Formula & System & Theory & Remark & Result \\
\hline
(101) face of alpha-cristobalite SiO$_2$ carrying 4.9 hydroxyls per square nanometre as single silanols & C atom (in C2H6InO3; bonded to 2 H, O and In) of the adsorbed product of the step O-InMe2* + O3 → O-InMe(CH2-OOOH)* (earlier: InMe3 binds at O-H and loses Me as CH4), coverage 0.61 per nm² & r²SCAN ΔSCF on r²SCAN+rVV10 geometries & not checked against measurements; the product may have lower forms & chemical shift ΔE$_b$ of the C 1s core level relative to C with 3 H and one In as bonded neighbours in an isolated In(CH3)3 molecule 1.43 eV; initial-state part of the C 1s shift (relative to C bonded to 3 H and In in gaseous InMe3) 2.16 eV; final-state (screening) part of the C 1s shift (relative to C bonded to 3 H and In in gaseous InMe3) -0.73 eV \\
Mo(110) with one threefold-site O atom per two top-layer Mo atoms (2×1 periodicity) & C atom (bonded to 3 H and C) of intact adsorbed MeCHO, coverage 0.89 per nm² & PBEsol ΔSCF on r²SCAN+rVV10 geometries & not checked against measurements & core-level C 1s binding-energy shift (relative to C bonded to 3 H and C in gaseous MeCHO, after adding the adsorbate-free surface's work function) -2.09 eV \\
clean (0001) surface of ruthenium & C atom (in C6H5S; bonded to H and 2 C, and to Ru of the surface; C-C 1.43 to 1.44 Å, C-surface Ru 2.55 Å; one of 2 alike) of reacted PhSH (split into C6H5S (on Ru) and H (on Ru)), coverage 0.99 per nm² & RPBE ΔSCF on r²SCAN+rVV10 geometries & not checked against measurements; other products may be lower & core-level C 1s binding-energy shift (relative to C bonded to H and 2 C in gaseous PhSH, 1.39 and 1.39 Å from its heavy neighbours, after adding the adsorbate-free surface's work function) -0.64 eV \\
hydroxylated monoclinic HfO2(-111), with 2.3 terminal OH and 2.3 bridging OH per nm² & C atom (in C9H17HfN2O3; bonded to 3 H and N; one of 3 alike) of the adsorbed product of the step O-Hf(C5H5)(NMe2)2* + O3 → O-Hf(C5H5)(NMe2)(NMeCH2-OOOH)* (earlier: HfCp(NMe2)3 binds at O-H and loses NMe2 as HNMe2), coverage 0.76 per nm² & HSE06 ΔSCF on r²SCAN+rVV10 geometries & not checked against measurements; the product may have lower forms & C 1s core-level shift relative to C bonded to 3 H and one N in gas-phase CpHf(NMe2)3 -0.48 eV \\